First-principles data

| Compound | System | Functional | Remark | Result |
|---|---|---|---|---|
| a-In-Zn-O (cation ratio In:Zn = 2:1) | In atom (bonded to 6 O; 3.98 Å from the defect) at an O vacancy holding one H (charge +1; as H on metal; the missing O was bonded to 3 In; nearest metals In at 2.0 Å, In at 2.3 Å, In at 3.4 Å, In at 3.6 Å and In at 3.8 Å) | HSE06 on r2SCAN geometries | such values missed their lab check, which had only other elements; a learned potential made the glass; the sign means little, as η is near 1 | ¹¹⁵In NQCC (C_Q) 190 MHz |
| a-In-Zn-O (cation ratio In:Zn = 5:1) | In atom (bonded to 6 O at 2.04 to 2.41 Å), pristine, quenched model 7 | r²SCAN | such values missed their lab check, which had only other elements; a learned potential made the glass | ¹¹⁵In NQCC (C_Q) -290 MHz; electric-field-gradient (EFG) asymmetry η 0.37 |
| amorphous In2O3 (a-In2O3) | In atom (bonded to 6 O; to 5 O without the defect; 2.52 Å from the defect) at interstitial H (charge -1; as a hydroxyl; nearest metals In at 2.5 Å, In at 2.7 Å, In at 2.9 Å, In at 2.9 Å and In at 3.1 Å) | LAK on r2SCAN geometries | such values missed their lab check, which had only other elements; a learned potential made the glass; the structure isn't a minimum in HSE06; it may ionize in a larger cell; metals trap two of the electrons, and in HSE06 such forms are almost never as stable as charge +1 | ¹¹⁵In NQCC (C_Q) -135 MHz |
| amorphous In-Ga oxide (In:Ga = 1:1) | In atom (bonded to 5 O; 3.78 Å from the defect) at interstitial H (charge -1; as H on metal; nearest metals In at 1.7 Å, Ga at 2.7 Å, In at 2.8 Å, Ga at 2.8 Å and Ga at 3.4 Å) | HSE06 on r2SCAN geometries | such values missed their lab check, which had only other elements; a learned potential made the glass; usually not the lowest form at this charge | ¹¹⁵In NQCC (C_Q) 150 MHz |
| amorphous phase of In-Ga-Zn-O with 4:1:1 cation stoichiometry | In atom (bonded to 6 O; 3.07 Å from the defect) at an O vacancy (charge +2; the missing O was bonded to 4 In; nearest metals In at 2.2 Å, In at 2.5 Å, In at 2.5 Å, In at 2.6 Å and In at 3.1 Å) | HSE06 on r2SCAN geometries | such values missed their lab check, which had only other elements; a learned potential made the glass | ¹¹⁵In NQCC (C_Q) -163 MHz |
| a-In-Ga-O (cation ratio In:Ga = 1:5) | In atom (bonded to 6 O; 3.51 Å from the defect) at an O vacancy holding two H (charge 0; as two H on metals; the missing O was bonded to 3 Ga; nearest metals Ga at 2.0 Å, Ga at 2.1 Å, Ga at 2.5 Å, Ga at 3.4 Å and In at 3.5 Å) | r²SCAN | such values missed their lab check, which had only other elements; a learned potential made the glass | ¹¹⁵In NQCC (C_Q) 74 MHz; electric-field-gradient (EFG) asymmetry η 0.34 |
| amorphous phase of In-Ga-Zn-O with 5:1:3 cation stoichiometry | In atom (neighbours O at 2.10, 2.12, 2.20 and 2.22 Å; H at 1.83 Å; nearest metal In at 3.04 Å; 1.83 Å from the defect) at an O vacancy with one H 2.5 Å away (charge -1; as H on metal; the missing O was bonded to 3 In and 1 Zn; the metals nearest to the vacant site are In at 1.6 Å, In at 1.8 Å, Zn at 2.7 Å, In at 2.7 Å and In at 3.3 Å) | HSE06 on r2SCAN geometries | such values missed their lab check, which had only other elements; a learned potential made the glass; metals trap two of the electrons, and in HSE06 such forms are almost never as stable as charge +1 | ¹¹⁵In NQCC (C_Q) 283 MHz; electric-field-gradient (EFG) asymmetry η 0.62 |
| amorphous In-Ga oxide (In:Ga = 2:1) | In atom (bonded to 5 O; 2.63 Å from the defect) at an O vacancy (charge +2; the missing O was bonded to 2 In and 1 Ga; nearest metals Ga at 2.0 Å, In at 2.2 Å, In at 2.6 Å, In at 3.0 Å and Ga at 3.4 Å) | r²SCAN | such values missed their lab check, which had only other elements; a learned potential made the glass; the sign means little, as η is near 1 | ¹¹⁵In NQCC (C_Q) -371 MHz; electric-field-gradient (EFG) asymmetry η 0.98 |
| amorphous In-Ga-Zn oxide (In:Ga:Zn = 3:2:1) | In atom (bonded to 5 O; 3.21 Å from the defect) at an O vacancy holding one H (charge +1; as H on metal; the missing O was bonded to 3 In; nearest metals In at 2.0 Å, In at 2.5 Å, In at 3.2 Å, In at 3.3 Å and Ga at 3.5 Å) | HSE06 on r2SCAN geometries | such values missed their lab check, which had only other elements; a learned potential made the glass | ¹¹⁵In NQCC (C_Q) 447 MHz |
| a-In-Ga-O (cation ratio In:Ga = 1:2) | In atom (bonded to 6 O; 3.87 Å from the defect) at an O vacancy (charge 0; the missing O was bonded to 1 In and 3 Ga; nearest metals Ga at 1.6 Å, Ga at 1.7 Å, Ga at 2.3 Å, In at 2.7 Å and Ga at 3.2 Å) | LAK on r2SCAN geometries | such values missed their lab check, which had only other elements; a learned potential made the glass; the sign means little, as η is near 1 | ¹¹⁵In NQCC (C_Q) -105 MHz |
| a-In-Zn-O (cation ratio In:Zn = 1:2) | In atom (bonded to 5 O; to 4 O without the defect; 3.26 Å from the defect) at an O vacancy (charge +2; the missing O was bonded to 1 In and 3 Zn; nearest metals Zn at 1.8 Å, In at 2.5 Å, Zn at 2.5 Å, Zn at 2.6 Å and In at 3.3 Å) | LAK on r2SCAN geometries | such values missed their lab check, which had only other elements; a learned potential made the glass; includes a lasting rearrangement of the glass | ¹¹⁵In NQCC (C_Q) -217 MHz |
| InGaZnO4 quenched into the amorphous state at 270 K ps⁻¹ | In atom (bonded to 5 O; 2.40 Å from the defect) at interstitial H (charge -1; as a hydroxyl; nearest metals In at 2.4 Å, In at 2.6 Å, Zn at 2.6 Å, Zn at 2.8 Å and Ga at 2.9 Å) | LAK on r2SCAN geometries | such values missed their lab check, which had only other elements; a learned potential made the glass; it may ionize in a larger cell; metals trap two of the electrons, and in HSE06 such forms are almost never as stable as charge +1; includes a lasting rearrangement of the glass | ¹¹⁵In NQCC (C_Q) -188 MHz |